Computed values

CH2CNH on Al/Cu-terminated η2-CuAl(001) (axis setting b < c < a); detailed balance with unit sticking on r2SCAN+rVV10//rev-vdW-DF2 (remark: the same calculation in rev-vdW-DF2 missed its lab check on binding energies); log10(k_d/s⁻¹) for desorption at 200 °C: -11.5; log10(k_d/s⁻¹) for desorption at 300 °C: -6.3; log10(k_d/s⁻¹) for desorption at 400 °C: -2.6
AlIr (Pm-3m), substitutional Na on the Ir site; PBEsol on r2SCAN geometries (remark: not checked against measurements); defect formation energy of dissolved Na, chemical potentials fixed by bulk Na and bulk Ir: 2.73 eV
a shorted capacitor of polar (Pca21) Hf0.5Zr0.5O2 (001) between Mo(110) electrodes, 10 cation planes thick, ordered alloy, bcc Mo strained to fit the film, abrupt single-domain model, polarization counted from cubic fluorite; r2SCAN+rVV10 (remark: not checked against measurements); E_z in the film (+z along the out-of-plane polarization): -0.5 MV/cm
gaseous SnH2(OH), name: dihydrido(hydroxo)tin; binary-encounter-Bethe (BEB) theory on Hartree-Fock orbitals with an ωB97M-V threshold (remark: this method missed its lab check); total electron-impact ionization cross section at the peak: 6.44 Å²
hydroxylated α-Al2O3(1-102), with 4.1 terminal OH and 4.1 bridging OH per nm², ordered monolayer of the silanetriol C4H12O3Si (O-H* + R-Si(OH)3 → O-Si(OH)2R* + H2O, R = butyl), 4.11 molecules per nm², 1 per cell; r2SCAN+rVV10 on rev-vdW-DF2 geometries (remark: not checked against measurements; the silanes aren't cross-linked); energy of reaction per attached molecule starting from the unfunctionalised substrate and the gas (negative if downhill): -2.28 eV
HF-induced splitting of Sn(OH)F2-OSn(OH)3 (SnO2 model cluster) at its Sn–O bond with H3O⁺ as co-reactant under aqueous conditions, 3 additional explicit water molecules, 1 M preassociated etchant, incoming ligand binds to the metal first; ωB97M-V/C-PCM//B3LYP-D4 (remark: this method missed its lab check; the metal has fewer neighbors than in many solids, so may react far more easily than its film; the metal may hold too few waters; ωB97M-V's barriers on metals are below measured ones; forms with a further bridge, which can be much lower, were left out); effective activation Gibbs energy at 25 °C (maximum rise above the lowest preceding minimum, reactants included): 60.6 kJ mol⁻¹; log₁₀(k_TST/s⁻¹) per bond (25 °C, [preassociated etchant] = 1 M): 2.2
AlAs (aluminum arsenide), substitutional Si on the Al site adjacent to substitutional Si on the Al site, charge 0, Cs symmetry, local vibrational mode: the highest of 6 found about its light atoms; r²SCAN (remark: the defect has a further local mode, which wasn't calculated; may lie within the host's longitudinal optical band); fraction of the mode's kinetic energy on the defect Si atom that is closer to its nearest As: 0.54; fraction of the mode's kinetic energy on one As atom 2.34 Å from the defect Si atom: 0.06; fraction of the mode's kinetic energy on one As atom 2.40 Å from the defect Si atom: 0.02; kinetic energy fraction of the mode localized on an Al atom near the defect: 0.02; angle of the motion from a ⟨110⟩ direction for the defect's Si with the shorter distance to its nearest As: 16 degrees
self-trapped holes (a peroxide at charge +2) in amorphous InGaZnO4 (cooled at 3 K/ps), on atoms within a few Å of an O site at the top of the valence band, originally bonded to Ga at 1.86 Å, Zn at 2.01 Å, Ga at 2.08 Å, Zn at 2.16 Å, Fermi level at the conduction band minimum, against the perfect film; DD-PBE0 (remark: a learned potential made the glass; not checked against measurements, and a related check on crystals missed; one site in one model); formation energy in charge state +2: 3.89 eV
the transition state of the gas-phase reaction MoO2(acac)2 + cyclo[NHSiH2NHSiH2] → MoO2(cyclo[NSiH2NHSiH2])(acac) + Hacac, singlet path; second reactant: a molecular model of a silazane ring of two Si; surface modeled: silicon nitride; Hacac: acetylacetone (enol), acac: acetylacetonate; ωB97X-V; length of the forming H–O bond: 1.19 Å; Mayer's bond order for the nascent hydrogen-oxygen bond: 0.58
surface reaction hfac(ads) + H2O2(ads) → Hhfac(ads) + OOH(ads) on Cu(111), Hhfac: hexafluoroacetylacetone (enol), hfac: hexafluoroacetylacetonate; rev-vdW-DF2 (remark: this method missed its lab check; a lower minimum lies just before the saddle; the top lies below the separated reactants or products); barrier height from the separately adsorbed reactants: -0.02 eV
reaction Pt(MeCp)* → Pt(cyclo[C(CH2)CHCHCHCH])* + H* on Pt(111); harmonic transition-state theory on optB88-vdW//rev-vdW-DF2 (remark: the same calculation in rev-vdW-DF2 missed its lab check on barriers; an adsorbate's ring lies on the surface, and has nearly left its metal; the barrier may be too low, as DFT didn't follow the whole path); 300 °C reverse rate constant per site at unit coverages, log10(k/s⁻¹): 7.3
vapor-phase conversion of InCl3 to In(CH3N(CH3)NH)Cl2 by protonolysis with (CH3)2NNH2 (byproduct HCl); collision-limit rate theory on r2SCAN-D4//ωB97X-D3(BJ) (remark: the same calculation in ωB97M-V missed its lab check on rates; no saddle was found, and the real rate may be far lower; the pair may be trapped as a complex); common logarithm of an upper bound on the second-order rate coefficient in cm³ molecule⁻¹ s⁻¹ at 100 °C in the infinite-pressure limit: -20.4; common logarithm of an upper bound on the second-order rate coefficient in cm³ molecule⁻¹ s⁻¹ at 200 °C in the infinite-pressure limit: -18.3; common logarithm of an upper bound on the second-order rate coefficient in cm³ molecule⁻¹ s⁻¹ at 300 °C in the infinite-pressure limit: -16.9; common logarithm of an upper bound on the second-order rate coefficient in cm³ molecule⁻¹ s⁻¹ at 400 °C in the infinite-pressure limit: -15.9
As2Se3 (amorphous), one CO2 molecule, transition state at a single cell's bottleneck: centre to nearest atom of the empty glass 1.46 Å, shortest guest–glass separation C···Se 2.87 Å; r2SCAN+rVV10 (remark: a learned potential made the glass; a lower path may be missing; the top is approximate, as no saddle converged); 7th highest harmonic frequency of the guest (host atoms fixed): 120 cm^-1; 8th highest harmonic frequency of the guest (host atoms fixed): 70 cm^-1
wet-etch step in which F⁻(aq) cleaves the B-O bond of BF2-OSi(OH)3 (model cluster for borosilicate glass), extra explicit waters: 3, etchant: 1 M, mechanism: associative; r2SCAN-D4/SMD//B3LYP-D4 (remark: this method missed its lab check; the vibrations don't confirm a saddle); Gibbs energy of the second transition state relative to the separated reactants (B-F forms, B-O breaks and H transfer, 25 °C): 11.7 kJ/mol
interstitial H near the interface of amorphous La2O3 on amorphous HfO2, 6.3 Å into the amorphous La2O3 from interface 2, bonded to 1 O at charge +1, bonded to 4 La at charge -1; HSE06 (remark: one site in one model; its depth differs with its charge); total spin magnetization in charge state -1: 0.00 μB; shortest bond distance from the H atom, to a neighbouring La, charge state -1: 2.358 Å; intrinsic atomic orbital (IAO) partial charge of H in charge state -1: -0.25 e
SiCl3–H bond-breaking step SiHCl3* → SiCl3* + H* on Si-terminated TaSi2(10-12) with 7.9 CH3 nm⁻² preadsorbed, slab cell with a surface area of 1.53 nm²; harmonic transition-state theory on RPBE//rev-vdW-DF2 (remark: the layer has a lower arrangement that the search missed; the surface itself rearranges; the barrier may be too low, as DFT didn't follow the whole path; may be too fast, as any rise to the separated fragments isn't counted); log10 of the unblocked reaction probability per gas-surface encounter at 300 °C (no blocking by the layer): -18.3